r2SCAN on r2SCAN+rVV10 geometries gives a surface Al atom (bonded to 4 O, and to Br of the adsorbate; 1.6 Å below the adsorbate-free surface's top heavy atom) beside reacted HBr (split into Br (on Al) and H (on O)) on hydroxylated α-Al2O3(0001), with 5.1 terminal OH and 5.1 bridging OH per nm² (coverage 0.73 per nm²) (remark: other products may be lower) a Bader atomic charge q(Al) in the electronic ground state of 2.48 e and a q_Bader(Al) with the core hole (hole charge included) of 2.80 e. r²SCAN predicts that a nearest-neighbor Y_Al–C_N pair in 2H-aluminium nitride (charge state +3) has a QTAIM charge of a single Al atom 2.3 Å away from the defect centre of 2.36 e, a QTAIM charge of a single N atom 2.5 Å away from the defect centre of -1.87 e, a QTAIM charge of a single Al atom 2.5 Å away from the defect centre of 2.39 e, a QTAIM charge of a single Al atom 2.7 Å away from the defect centre of 2.32 e, a QTAIM charge of a single N atom 2.8 Å away from the defect centre of -2.23 e and a QTAIM charge of a single N atom 2.9 Å away from the defect centre of -2.38 e.